Computed values

## rhombohedral LiBiCl6 in R-3, ε_[0001] = +1%, uniaxial
DFT (PBEsol) results
energy difference ΔE with respect to the unstrained lattice: 0.118 meV/atom
stress along the uniaxial loading direction (positive for tension): 0.264 GPa

## anatase TiO2, shear strain of +1.5% between the [100] and [001] directions
rigid-ion Morse (force field) results
energy difference ΔE with respect to the unstrained lattice: 0.595 meV/atom
τ_shear: 1.112 GPa